Formula; Symmetry; Case; Functional; Remark; Speed of sound (longitudinal, polycrystalline) [km s⁻¹]; Aggregate shear-wave velocity VS [km s⁻¹]; Debye temperature (elastic) [K]; measured
Sr2ZrTaO6; Fm-3m; lattice parameters set to Ba2ZrTaO6 values; SevenNet-l3i5 (machine-learned potential); -; 5.851; 2.907; 395.9; -
RuCo2Pt5Ni2; P2/m; -; PBEsol; -; 5.081; 2.729; 384.1; -
ZnTiBr6; Fm-3m; -; PET-MAD-S 1.6 (machine-learned potential); -; 3.799; 1.812; 188.8; -
Cu7Pb; Fm-3m; -; PET-OMAD-S (machine-learned potential); -; 4.200; 1.965; 279.7; -
CrIn12; Im-3; -; SevenNet-l3i5 (machine-learned potential); not the ground state; 2.446; 0.548; 63.36; -
Fe7Ni3; C2/m; -; PBEsol; -; 4.963; 2.749; 412.3; Fe0.7Ni0.3 (alloy, fcc, Fm-3m): longitudinal speed of sound 4.65 km/s (polycrystal, 298 K, austenitic, 30% Ni, ultrasonic), transverse speed of sound 2.69 km/s (polycrystal, 298 K, austenitic, 30% Ni, ultrasonic)
Ru2CoAl; P4/mmm; -; optPBE-vdW; -; 6.153; 3.253; 459.5; -
K2PdS2; Pbam; -; r2SCAN; -; 4.230; 2.287; 261.9; -
ZrPdGe; P-6m2; -; HSE06; -; 5.346; 2.839; 367.0; -
MoMnOsZn; F-43m; -; MACE-MPA-0 (machine-learned potential); -; 5.035; 2.397; 332.1; -
HfMnRhFe; F-43m; -; PBEsol; doubtful: the cell is unstable against strain in DFT; 5.016; 2.521; 348.8; -
YAuCu4; F-43m; -; PBEsol; -; 4.340; 2.056; 283.1; -